First-principles data

Compound & Space group & System & Functional & Remark & Electron effective mass m* [m₀] & expt. \\
\hline
2H-CuGaO2 & P63/mmc & +3% biaxial strain in the (0001) plane & r2SCAN+D3(BJ) & - & 0.50 & - \\
SnPbHf2O6 & Amm2 & -1% biaxial strain in the (010) plane & DFT (LDA) & - & 0.33 & - \\
cubic perovskite lanthanum aluminium oxide & - & +2.4% (001) biaxial strain & PW91 & - & 0.56 & - \\
delafossite copper aluminum dioxide & R-3m, No. 166 & +0.8% (0001) biaxial strain & DFT-PBEsol & - & 0.68 & - \\
lithium metatantalate & R-3c, No. 167 & pressurized to 4 GPa & DFT-PBE & doubtful & 0.65 & - \\
HfSiO4 & P-421m & at 2.5 GPa & DFT (LDA) & - & 1.45 & - \\
ZnSiCS & P3m1, No. 156 & - & RPBE & - & 0.37 & - \\
ordered K0.75Rb0.25F & Cmmm, No. 65 & - & DFT (LDA) & - & 0.51 & - \\
Si3CO8 & C2/m & - & DFT-PBE & - & 1.94 & - \\
InGa3Al2P6 & P3m1, No. 156 & - & AM05 & - & 0.18 & - \\
TiSi5N8 & I-4, No. 82 & - & GLLB-SC & doubtful & 3.50 & - \\
ordered Hf1.5Ti1.5N2O3 & Cm, No. 8 & biaxially strained by +2.4% in the (001) plane, cell otherwise fixed & DFT (r2SCAN) & - & 1.38 & - \\
zinc germanium dinitride & Pna21, No. 33 & using the ZnSiN2 cell parameters & rev-vdW-DF2 & - & 0.22 & - \\
HfGeSiN4 & Pm, No. 6 & - & GLLB-SC & - & 0.38 & - \\
H2CdGeO4 & Pm, No. 6 & +0.5% (001) biaxial strain & DFT-PBEsol & - & 0.25 & - \\
KBe2BO3F2 & R32, No. 155 & uniaxial strain ε = +0.8% along [11-20] & mBJ & - & 0.68 & - \\
B3NP2 & P3m1, No. 156 & uniaxial strain ε = +0.75% along [11-20] & GFN1-xTB (tight binding) & doubtful: the gap is so narrow that the bands may be inverted & 0.48 & - \\
ScCu3In2O6 & C2/m & +0.5% uniaxial strain along [010] & DFT-PBEsol & - & 0.54 & - \\
AlB4N5 & R3m, No. 160 & - & DFT-PBE & - & 0.51 & - \\
AlNbO4 & Pmma & - & DFT-PBE & - & 3.30 & - \\
InGa2AlP4 & Pm & +2% uniaxial strain along [001] & DFT-PBE & - & 0.19 & - \\
CdZnSSe & Pmm2 & - & DFT (r2SCAN) & - & 0.14 & - \\
cesium tribromogermanate & Pm-3m, No. 221 & using the CsSnBr3 cell parameters & DFT (LDA) & - & 0.15 & - \\
HfZr3O8 & P-4m2 & +2.4% uniaxial strain along [110] & DFT-PBE & - & 0.86 & - \\
α-cristobalite-like CO2 & P41212 & - & DFT-PBEsol & - & 0.92 & - \\
CsYHgSe3 & Cmcm & +2% biaxial strain in the (001) plane & TASK & - & 0.40 & - \\
Rb2AgTaS4 & Fddd, No. 70 & - & DFT-PBEsol & doubtful & 1.96 & - \\
γ-CuI & F-43m & - & GFN1-xTB (tight binding) & - & 0.16 & electron mass 0.33 m_e (weighted average over directions) \\
SnTiI8 & P2, No. 3 & - & DFT-PBE & doubtful & 1.29 & - \\
ScSb3Se3Te3 & Cm, No. 8 & pressurized to 2 GPa & DFT-PBE & doubtful & 0.30 & - \\
Zn2Sn3O8 & C2/m & at 4.5 GPa & DFT-PBEsol & - & 0.23 & - \\
ordered Mg0.5Zn0.5Se & Cm, No. 8 & +0.8% (100) biaxial strain & LAK & - & 0.20 & - \\